1. LaY2IrN (Cmcm): r2SCAN magnetization M 0.00 μ_B/atom
2. Rb3GdMgHfO6 (C2): r2SCAN (remark: the magnetic order is undecided) magnetization M 0.58 μ_B/atom
3. KCuNi2O6 (Cmcm): r2SCAN (remark: the magnetic order is undecided) magnetization M 0.20 μ_B/atom
4. Cr2MnC2 (Cmcm): PBEsol (remark: the magnetic order is undecided) magnetization M 0.11 μ_B/atom
5. α-MoO3: r2SCAN+rVV10 magnetization M 0.00 μ_B/atom
6. Mo6Ni3GaN2 (P21): r2SCAN magnetization M 0.00 μ_B/atom
7. TbIrSi (Pnma): r2SCAN (remark: 4f moments left out) magnetization M 0.00 μ_B/atom
8. Sc2CoRu2Si (Cmcm): PBEsol magnetization M 0.00 μ_B/atom
9. HoMnO3 (Pnma): r2SCAN+U (remark: 4f moments left out) magnetization M 0.80 μ_B/atom
10. Zn8Al8BiAs7S8 (Cm): r2SCANh magnetization M 0.00 μ_B/atom
11. BiAl2AsO6 (P-1): r2SCAN0 magnetization M 0.00 μ_B/atom
12. IrPd12Pt12Cu7 (Pm-3m): r2SCAN magnetization M 0.00 μ_B/atom